DFT results

## otherwise clean Ge(001)-2×1, reaction SiH2CH3* → SiH2* + CH3* (decomposition of an adsorbed fragment; the group's CH3 moves to a surface Ge atom that is two bonds from its site, and its Si atom bonds to a surface Ge atom that is two bonds from its site) at the two atoms of one dimer (Ge-SiH2CH3 and Ge-H), 2.56 nm² cell
r2SCAN+rVV10 results
remark: not checked against measurements; the reference surface relaxed to a lower form
ΔEr to the product at the lowest-energy site found: -0.03 eV

## amorphous Si2N2O with 1.7 NH2, 3.4 OH and 3.4 NH per nm², reaction NH2* + H2O → OH* + NH3 (surface group's replacement), periodic cell with a 1.18 nm² cross section
RPBE//r2SCAN+rVV10 results
remark: not checked against measurements; its edge-sharing tetrahedra may be unusually reactive; one patch of a glass that a learned potential made
overall reaction energy ΔE (isolated reactants → isolated products): -0.24 eV
reaction energy from isolated reactants to adsorbed products (before desorption): 0.27 eV
energy cost of releasing the product molecule from the surface into the gas phase: -0.50 eV

## P-doped silica glass (PSG, atomic P/Si = 1/8, Si₃₂P₄O₇₄ supercell), reaction P=O + HCl → P(Cl)-OH of one molecule with one P=O bond, 3-bond average, typical sites
PBE0-D3(BJ) on r2SCAN+rVV10 geometries results
remark: the same calculation in r2SCAN+rVV10 missed its lab check on reaction energies; the glass is a bond-switching model; many such bonds gave no path
ΔEr with respect to the isolated gas molecule and the empty glass host (exothermic if < 0): 0.87 eV

## reaction Ti(CH3CH(CH3)O)4* + H* → Ti(CH3CH(CH3)O)3* + CH3CH(CH3)OH* on Si-terminated C54-TiSi2(111)
RPBE//rev-vdW-DF2 results
remark: this method puts whole depositions too far uphill
ΔEr (each adsorbed species calculated separately): 0.34 eV

## CH₃F* → CH₃* + F*, Al/Cu-terminated θ-CuAl₂(101)
RPBE//rev-vdW-DF2 results
remark: not checked against measurements
ΔEr (each adsorbed species calculated separately): -2.04 eV

## surface reaction N₂O* → N₂* + O* over Rh(111) at a Me-amd coverage of 2.5 per nm², 1.57 nm² cell, Me-amd: N,N'-dimethylacetamidinate
rev-vdW-DF2 results
remark: not checked against measurements
ΔEr (each adsorbed species calculated separately): -2.35 eV

## α-cristobalite SiO₂(101) with single silanols (one OH per surface Si) at 4.9 per nm², reaction O-Sb(NMe2)2* + O → O-Sb(NMe2)(NMeCH2)* + OH (hydrogen abstraction by a radical; following O-H* + Sb(NMe2)3 → O-Sb(NMe2)2* + HNMe2; the grafted Sb is bonded to one O of the surface), 1.63 nm² slab cell
RPBE//r2SCAN+rVV10 results
remark: not checked against measurements
reaction energy ΔE, separated reactants → separated products: -0.86 eV

## reaction OH* → H* + O* on Al-terminated D023-ZrAl₃(110)
r2SCAN+rVV10//rev-vdW-DF2 results
remark: not checked against measurements
ΔEr (each adsorbed species calculated separately): -0.44 eV

## the reaction Ni(Me-amd)* → Ni(CH3NC(CH3)NCH2)* + H* on Ni/Si-terminated NiSi(010) (axes b < a < c), Me-amd: N,N'-dimethylacetamidinate
RPBE//rev-vdW-DF2 results
remark: this method puts whole depositions too far uphill
ΔEr (each adsorbed species calculated separately): -0.56 eV

## the reaction CH3CH(CH2)CH3* → CH3C(CH2)CH3* + H* on Al-terminated Al3Ta(110) precovered with 17.2 Al per nm², 1.4 nm² cell
RPBE//rev-vdW-DF2 results
remark: not checked against measurements; the surface itself rearranges
ΔEr (each adsorbed species calculated separately): 0.76 eV

## elementary step Ir(CH₂CHCH₂)(CO)₃* + * → Ir(CH₂CHCH)(CO)₃* + H* on Ir(100)
r2SCAN+rVV10//rev-vdW-DF2 results
remark: this method puts whole depositions too far uphill
ΔEr (each adsorbed species calculated separately): -0.56 eV

## decomposition of chemisorbed or physisorbed CH₂C(C)NH₂ to surface-bound CHC(C)NH₂ and H on Co/Si-terminated CoSi₂(110)
r2SCAN+rVV10//rev-vdW-DF2 results
remark: not checked against measurements
ΔEr (each adsorbed species calculated separately): 0.13 eV

## adsorbed CHCCHCHC → adsorbed CCHCHCC + adsorbed H on η2-CuAl(001) with Al/Cu termination, lattice axes labelled so that b < c < a
RPBE//rev-vdW-DF2 results
remark: not checked against measurements
ΔEr (each adsorbed species calculated separately): 0.35 eV

## reaction Hf(NH2)CpCl3* → HfCpCl3* + NH2* on Hf/N-terminated HfN(100)
RPBE//rev-vdW-DF2 results
remark: this method puts whole depositions too far uphill
ΔEr (each adsorbed species calculated separately): 0.48 eV

## elementary step CH₂CHCHC* + * → CHCHCHC* + H* on Pt(111)
rev-vdW-DF2 results
remark: not checked against measurements
ΔEr (each adsorbed species calculated separately): 0.24 eV

## clean Ta(110), reaction Ti(NMe2)4 → Ti(NMe2)3* + NMe2* (dissociative adsorption), 1.23 nm² slab cell
rev-vdW-DF2//r2SCAN+rVV10 results
remark: not checked against measurements
E(product, best site found) − E(separated reactants): -3.21 eV

## elementary step cyclo[CCHCHCHCH]* ⟶ CHCHCHCCH* on the Al-terminated (100) facet of NiAl
r2SCAN+rVV10//rev-vdW-DF2 results
remark: not checked against measurements
ΔEr (each adsorbed species calculated separately): -0.09 eV

## CO₂* → CO* + O* on a RuSi(110) slab (CsCl type, Ru/Si-terminated) with a preadsorbed O coverage of 12.3 nm⁻², simulation cell of 0.97 nm² in the surface plane
rev-vdW-DF2 results
remark: not checked against measurements; the surface itself rearranges; the layer rearranges into a lower form than its reference; the layer rearranges into a higher form than its reference, and a lower one may exist; the layer has a lower arrangement that the search missed; the search may have missed a lower arrangement of the layer; may include a further rebuilding of the surface
ΔEr (each adsorbed species calculated separately): -0.34 eV

## the reaction CH3CH(CH3)OH* → CH3CH(CH3)O* + H* on Co(0001)
rev-vdW-DF2 results
remark: not checked against measurements
ΔEr (each adsorbed species calculated separately): -0.89 eV

## glassy Ta₂O₅, reaction Ta-O + H2S → Ta-SH + H-O of one molecule with one Ta-O bond, 3-bond average, typical sites
r2SCAN+rVV10 results
remark: this method missed its lab check on reaction energies; a learned potential made the glass; the search is unsure in glasses with a metal; many such bonds gave no path; at some sites the attacked bond doesn't fully break
ΔEr with respect to the isolated gas molecule and the empty glass host (exothermic if < 0): 1.27 eV

## H-terminated AlN(0001) apart from the reaction site, reaction OH* + H* → H2O(g) (recombinative desorption) at two neighbouring top atoms (Al-OH and Al-H), H on 3 of every 4 surface atoms, 1.00 nm² slab cell
rev-vdW-DF2//r2SCAN+rVV10 results
remark: not checked against measurements
reaction energy with products at infinite separation: 3.72 eV
E_rxn, adsorbed final state, no desorption: 2.06 eV
E_des (product): 1.67 eV

## loss of one H atom from adsorbed HCOOH to the Mo(321) surface, leaving HCOO* and H*, at a bromine precoverage of 6.3 atoms per nm², simulation cell of 1.11 nm² in the surface plane
r2SCAN+rVV10//rev-vdW-DF2 results
remark: not checked against measurements
ΔEr (each adsorbed species calculated separately): -1.03 eV

## reaction Sc(CH3NCH2)(N(CH3)2)2* → Sc(N(CH3)2)2* + CH3NCH2* on Sc/Si-terminated ScSi(010) (axes c < a < b)
RPBE//rev-vdW-DF2 results
remark: this method puts whole depositions too far uphill
ΔEr (each adsorbed species calculated separately): 1.34 eV

## stepped Si(001)-(2×1) (rebonded SB steps, otherwise clean), reaction SiCl3* → SiCl2* + Cl* (decomposition of an adsorbed fragment; the group's Cl moves to a surface Si atom that is two bonds from its site, and its Si atom bonds to a surface Si atom that is bonded to its site) at two neighbouring rebonded atoms at a step's foot (Si-SiCl3 and Si-Cl), 4.73 nm² slab cell
RPBE//r2SCAN+rVV10 results
remark: not checked against measurements; a bare dimer is flat rather than buckled in some state; its electronic state is in doubt; the steps were kept buckled, though a level form with spins is lower in some methods
reaction energy ΔE: -0.39 eV
ΔEr to the product at the lowest-energy site found: -0.62 eV